DFT results

Li2CdZnP2 [R3m]; DFT-PBEsol (remark: without LO-TO splitting); highest optical phonon frequency at Γ: 393 1/cm
Sr2CN2ClBr [Cm]; MACE-MPA-0 (machine-learned potential); bulk modulus B: 42 GPa
NaTlS5 [Cm, #8]; HLE16; m_e*: 1.17 m₀
Mo6N [P-31m, #162]; HSE12s; mean density of states in a window of roughly ±0.2 eV centred on E_F: 0.656 states/eV per atom
CoCuIn2 [Imm2, #44]; DFT-PBEsol; mean density of states in a window of roughly ±0.2 eV centred on E_F: 0.572 states/eV per atom; mean Fermi speed: 4.400 10⁵ m/s; spin polarisation of the electronic states near the Fermi level: 6.88 %; G_VRH: 41.00 GPa; Hill Young's modulus E_H: 107.3 GPa; highest spin moment of any atom: 0.229 Bohr magnetons
CaIrN [P42/mmc]; DFT-HSE06 (remark: doubtful: it relaxed to a cell whose proportions differ from the given one's by over 8%); mean atomic volume: 16.6 Å3/atom
K2SrCd2S4 [C2/m, #12]; DFT (LDA) (remark: doubtful: it includes the strain energy of another functional's geometry); ΔH_f: -1.23 eV atom⁻¹
CuNb2S5O [P1, #1], +4.5% uniaxial strain parallel to [010]; DFT-r2SCAN; strain averaged over the two transverse directions: -1.249 %
K2AcLaS4 [P2/m, #10]; DFT-r2SCAN; a-axis lattice constant: 7.555 Å; b-axis lattice constant: 4.361 Å; unit cell dimension c: 7.759 Å; calculated density: 3.931 g/cm3; mean distance to the closest neighbouring atom: 3.027 Å; lattice parameter β (conventional cell): 108.9 degrees
AgTaSe3 [Cmcm]; DFT-r2SCAN (remark: without LO-TO splitting); highest optical phonon frequency at Γ: 238 1/cm
BaCuSn [P-6m2]; SevenNet-0 (machine-learned potential) (remark: without LO-TO splitting); highest optical phonon frequency at Γ: 145 1/cm
YSc3Ga2N6 [P2/m]; r²SCAN+SOC; calculated electronic band gap: 0.94 eV
Ba3InO [Pm-3m, #221], +3% biaxial (001) strain at constant perpendicular cell length; DFT-HSE06; calculated electronic band gap: 0.00 eV
Cs2LiAlCl6 [Fm-3m, #225], pressure: 1 GPa; evGW0@r²SCAN; calculated electronic band gap: 7.22 eV
Nb5Cu [Cmmm]; DFT-HSE06; mean density of states in a window of roughly ±0.2 eV centred on E_F: 0.838 states/eV per atom
CaZnAl [P4/nmm, #129]; MS2; mean density of states in a window of roughly ±0.2 eV centred on E_F: 0.471 states/eV per atom